Calculated properties

orthorhombic CsRbMgSn (Amm2), As incorporated on the Sn sublattice (site 1 of 2), 1 in 8; PET-OMat-S (machine-learned potential); ΔE_sub: -0.65 eV
trigonal La3ZnIn2 (P-3m1), (10-10) surface plane, 14.1 Å film; r2SCAN+D3(BJ)+SOC (remark: doubtful: it includes the strain energy of another functional's geometry); surface energy: 1.05 J/m²
rhombohedral Pb3SnTe4 (R-3m), Se incorporated on the Te sublattice (next to 3 Pb and 3 Sn), 1 in 16; r²SCAN; ΔE_sub: -0.22 eV
rutile GeO2 (P42/mnm), Ni substituting for Ge, 1 in 16; r²SCAN; length of lattice vector a: 4.403 angstrom; c-axis lattice parameter: 2.869 angstrom; average bond length at the dopant site (6 nearest neighbors): 1.872 angstrom; ΔV/V (per-atom volumes): -0.386 %
orthorhombic ScZr2In3 (Cmmm), (100) surface plane, 13.2 Å film; HSE; computed E_g: 0.00 eV
Ag2MnF6 (C2/m), O substituting for F (site 2 of 2), 16.7% O; GGA-PBEsol; total spin magnetic moment of the cell: 2 Bohr magnetons; maximum site-projected spin moment: 2.119 Bohr magnetons
TaPt (Pmma), Al substituting for Pt, 1 in 16; SevenNet-0 (machine-learned potential); ΔE_sub: 0.46 eV
monoclinic SnPtS2Se2 (C2/m), 2D sheet, 1 layer; HSE06+D3; computed E_g: 1.73 eV